Calculated properties

Compound, Space group, Case, Functional, Quadrupole coupling constant of ⁶⁷Zn [MHz], net spin within the atom's Voronoi cell [electrons]
indium gallium zinc oxide, No. 10, "Mn_Ga, Ga and Zn ordered in rows, charge +1, spin 3/2, about Cs symmetry, nucleus: Zn with 4 O at 1.96 to 2.04 Å, 3.36 Å from the atom with the most spin, mean of 2 alike", r2SCAN on HSE06 geometries, 12.8, 0.002